Compound; Space group; Case; Method; Remark; Result
amorphous Ga2O3; -; "O atom (of a hydroxyl; neighbours Ga at 1.87 Å (which has 4 O), Ga at 1.96 Å (5 O); H at 0.986 Å; 0.99 Å from the defect) at interstitial H (charge -1; as a hydroxyl; nearest metals Ga at 2.5 Å, Ga at 2.5 Å, Ga at 2.7 Å, Ga at 2.9 Å and Ga at 3.1 Å)"; LAK ΔSCF on r2SCAN geometries; "a learned potential made the glass; metals trap two of the electrons; without the cell's charged background, about 0.2 eV higher per unit of positive charge"; O 1s core-level binding energy shift relative to the O average in the defect-free film 1.60 eV
hydroxylated α-cristobalite SiO2(101) (single silanols, 4.9 OH/nm²); -; band of the O-H stretch of hydrogen-bonded OH bonded to Hf and Si (one mode per cell) at the reacting site before the step O-HfCl3* + MeOH → O-HfCl2(OMe)* + HCl (earlier: HfCl4 binds at O-H and loses Cl as HCl), 1.6 nm² cell; r2SCAN+rVV10; not checked against measurements; IR intensity per cell from the dynamic dipole normal to the surface 0.5 km/mol
monoclinic HfO2; P21/c; In on Hf's site next to interstitial H, charge +1, spin 1/2, about C1 symmetry, nucleus: In with 6 O at 2.07 to 2.33 Å, part of the defect, 2.51 Å from the atom with the most spin; HSE06; the isotropic part lacks core polarization; "smallest-magnitude principal value of the ¹¹⁵In hyperfine tensor -115 MHz; intermediate-magnitude principal value of the ¹¹⁵In hyperfine tensor -122 MHz; ¹¹⁵In HFC tensor principal value of greatest magnitude -123 MHz"
zirconium disilicide; Cmcm, No. 63; Ru_{Zr} center, rich limits set by the pure elements or spontaneous vacancies, ignoring other compounds; r2SCAN; not checked against measurements; "heat of solution of bulk ruthenium at the Zr-rich limit 2.21 eV; heat of solution of bulk ruthenium at the Si-rich limit 0.63 eV"
hafnium zirconate; Pc, No. 7; (Ta_{Hf}–Al_{Zr}) defect complex, polar orthorhombic phase, Hf and Zr in alternate (001) planes, charge +1, spin 1/2, about C1 symmetry, nucleus: O with 1 Ta at 2.04 Å and 2 Zr at 2.04 to 2.33 Å, 2.67 Å from the atom with the most spin; r2SCAN on HSE06 geometries; "a lower, rearranged state exists; in a test radical the isotropic part was over 25% off the all-electron value"; "isotropic hyperfine interaction with the oxygen-17 nucleus -12.2 MHz; ¹⁷O anisotropic hfi parameter (A∥ − a)/2 -10.8 MHz"
nickel disilicide; Fm-3m, No. 225; Ti impurity, rich limits set by the pure elements or spontaneous vacancies, ignoring other compounds; PBEsol on r2SCAN geometries; "the same calculation in r2SCAN missed its lab check; this route is in doubt"; "equilibrium activation energy for diffusion by the Ni vacancy mechanism, relative to its most stable site (Ni-rich limit) 6.82 eV; Q (V_Ni mechanism, equilibrium, Si-rich, from the most stable site) 3.75 eV"
one Ta adatom on the Au(111) surface biaxially compressed by 3%; -; -; PBEsol; "not checked against measurements; the adatom is metastable, as it's lower once it enters or rearranges the surface; functionals disagree on its spin"; activation energy for adatom exchange with a surface atom 0.260 eV
CF3C(O)2CC(CF3)O* dissociation into CC(CF3)O* and CF3C(O)O* on Ir(100); -; -; optB88-vdW//rev-vdW-DF2; not checked against measurements; energy of reaction with all species adsorbed separately -0.63 eV
sinoite (disilicon dinitride oxide); -; F_{O} center, net spin 0 μB at charge +1 and 1 μB at charge 0; HISS; "one charge is never the lowest (negative U); such values missed their lab check"; Franck–Condon shift dFC in charge state +1, from the geometry of charge state 0 2.77 eV
clean Pt(111); -; "Cl atom (in Cl4W; bonded to W, and to Pt of the surface) of the adsorbed product of the step WCl5 → WCl4* + Cl*, coverage 0.94 per nm²"; r2SCAN ΔSCF on r2SCAN+rVV10 geometries; "not checked against measurements; the program warned about the relaxation's electronic state; the product may have lower forms"; "BE(Cl 2p3/2) + Φ(adsorbate-free surface) − BE(Cl 2p3/2, Cl bonded to H in HCl gas) -3.84 eV; Cl 2p3/2 BE shift, initial-state part (adsorbate-free surface WF added, reference: Cl bonded to H in gas-phase HCl) 0.72 eV; Cl 2p3/2 BE shift due to final-state effects, referenced to Cl bound to H in HCl vapor (WF of the adsorbate-free surface added to the BE) -4.56 eV"
diamond-cubic germanium; Fd-3m, No. 227; S_{Ge} center, at the measured lattice, charge +1, Td symmetry, atom: the defect's S, with 4 Ge as neighbours; HSE06; the cell may be too small; Einstein wavenumber ν̃_E in the stiffest direction with the remaining atoms held fixed (supercell of 64 sites, one k-point) 196 cm^-1
gas-phase dissociation NiMe2(cod)⁻ → NiMe(cod) + CH3⁻; -; cod: 1,5-cyclooctadiene; ωB97M-V//ωB97X-D3(BJ); "not checked against measurements; the double hybrid and the other functionals disagree"; dissociation energy (T = 0 K) 2.23 eV